PBEsol predicts that the (001) facet of CuSbS$_{2}$ (copper antimony disulfide) (space group C2/c) (5.3 Å film) has a surface energy of 0.18 J/m².

TM predicts that NaAlSe$_{2}$(001) surface (space group C2/m) (5.6 Å film) (remark: doubtful: it includes the strain energy of another functional's geometry) has a surface energy of 0.52 J/m².

PET-OMat-S (machine-learned potential) gives RuPt(11-20) surface (space group R-3m) (5.4 Å film) a surface energy of 2.33 J/m².

HSE06 predicts that MgLa$_{3}$Zn$_{4}$(10-10) surface (space group R-3m) (7.3 Å film) (remark: doubtful: it includes the strain energy of another functional's geometry) has a surface energy of 0.95 J/m².

PET-OMat-S (machine-learned potential) predicts that Y$_{4}$InSe$_{3}$(100) surface (space group I4/mmm) (11.6 Å film) has a surface energy of 0.45 J/m².

HSE06 predicts that the (010) surface of IrIn (space group C2/m) (6.7 Å film) (remark: doubtful: it includes the strain energy of another functional's geometry) has a surface energy of 1.37 J/m².

WC predicts that the (100) surface of HgTlCl (space group P4/nmm) (6.5 Å film) (remark: doubtful: it includes the strain energy of another functional's geometry) has a surface energy of 0.22 J/m².

optB86b-vdW gives NbW$_{2}$Ge$_{2}$Si$_{4}$(110) surface (space group I4mm) (9.2 Å film) (remark: doubtful: it includes the strain energy of another functional's geometry) a surface energy of 2.30 J/m².

vdW-DF-cx predicts that Ni$_{6}$AuZn$_{5}$(001) surface (space group P2/m) (18.7 Å film) (remark: doubtful: it includes the strain energy of another functional's geometry) has a surface energy of 2.25 J/m².

r²SCAN predicts that TaW$_{2}$Mo$_{2}$(0001) surface (space group R-3m) (9.1 Å film) has a surface energy of 3.24 J/m².

PET-MAD-S 1.6 (machine-learned potential) gives the (11-20) surface of GaAl3P3As (space group P3m1) (9.7 Å film) a surface energy of 0.83 J/m².

PET-OMat-S (machine-learned potential) predicts that MnCo$_{5}$(101) surface (space group P4/mmm) (4.7 Å film) has a surface energy of 2.48 J/m².

PET-OMAD-S (machine-learned potential) predicts that LaSc$_{5}$Al$_{4}$(110) surface (space group P4/mmm) (9.5 Å film) has a surface energy of 1.21 J/m².

PET-OMat-S (machine-learned potential) predicts that the (010) facet of SmOF (samarium oxyfluoride) (space group Pnma) (7.4 Å film) has a surface energy of 0.90 J/m².

r2SCAN+rVV10+SOC gives the (101) surface of MgHf4Zr5 (space group P4/mmm) (9.3 Å film) (remark: doubtful: it includes the strain energy of another functional's geometry) a surface energy of 1.99 J/m².

r²SCAN predicts that the (001) surface of CoGa2Al6 (space group Immm) (18.7 Å film) has a surface energy of 1.00 J/m².

Experiment gives Ni (Fm-3m) a mean surface energy of 1.86 J/m². r²SCAN predicts that the (110) facet of Ni (nickel) (3.7 Å film) (remark: doubtful: it includes the strain energy of another functional's geometry) has a surface energy of 2.46 J/m².

HSE03 predicts that the (010) surface of CaLa2Zn (space group Immm) (10.8 Å film) (remark: doubtful: it includes the strain energy of another functional's geometry) has a surface energy of 0.60 J/m².

PET-MAD-S 1.6 (machine-learned potential) gives Sc$_{6}$Ga$_{2}$N(111) surface (space group Fm-3m) (5.0 Å film) a surface energy of 1.35 J/m².

r²SCAN gives Pt$_{2}$CuGa(100) surface (space group I4/mmm) (9.9 Å film) a surface energy of 1.79 J/m².

PBEsol predicts that Cd$_{2}$Zn$_{2}$S$_{3}$Se(11-20) surface (space group R3m) (8.0 Å film) has a surface energy of 0.40 J/m².

EAM (force field) gives Fe$_{6}$Co(110) surface (space group I4/mmm) (4.0 Å film) a surface energy of 1.53 J/m².

PBEsol gives CaMnAsH(100) surface (space group P4/nmm) (3.8 Å film) a surface energy of 1.25 J/m².

PBEsol gives Sr$_{3}$Ni$_{3}$Ga$_{4}$(11-20) surface (space group R3m) (5.1 Å film) a surface energy of 1.08 J/m².

PBEsol predicts that AuCuSn$_{2}$(10-10) surface (space group P-3m1) (11.0 Å film) has a surface energy of 0.82 J/m².

PBEsol predicts that Ti$_{4}$PtZn(110) surface (space group P4/mmm) (8.8 Å film) has a surface energy of 2.10 J/m².

r²SCAN gives the (110) surface of LaNi3Zn2 (space group Cmcm) (12.2 Å film) a surface energy of 1.38 J/m².

MS1 predicts that Zr$_{2}$AuGe$_{2}$(100) surface (space group P4/mbm) (6.8 Å film) (remark: doubtful: it includes the strain energy of another functional's geometry) has a surface energy of 1.65 J/m².

r²SCAN gives Ca$_{2}$SnS$_{4}$(100) surface (space group Pbam) (14.1 Å film) a surface energy of 0.90 J/m².

PET-OMat-S (machine-learned potential) gives Pt$_{2}$AgB(110) surface (space group P2$_{1}$/m) (12.5 Å film) a surface energy of 1.23 J/m².

r²SCAN gives the (100) surface of HfTa2N (space group P4/nmm) (9.8 Å film) a surface energy of 2.64 J/m².

r²SCAN gives the (010) surface of Hg2ZnTe3 (space group Cc) (6.8 Å film) a surface energy of 0.23 J/m².